First-principles data

TASK predicts that H_i at the SiO2/Al0.25Ga0.75N interface for both polarities of Al0.25Ga0.75N (interface 1, a-SiO2 on the metal face of Al0.25Ga0.75N(0001), 1.5 Å into the SiO2, charge +1: bonded to 1 O, charge -1: bonded to 1 Ga) (remark: one site in one model; a metastable level in HSE06; the H stays a proton, with its electrons on the stack's own atoms; the same calculation in HSE06 missed its lab check) has a trap energy ET − EV for the +1/0 transition, with respect to the Al0.25Ga0.75N valence band of 3.24 eV and a trap energy ET − EV for the 0/-1 transition, with respect to the Al0.25Ga0.75N valence band of 0.98 eV.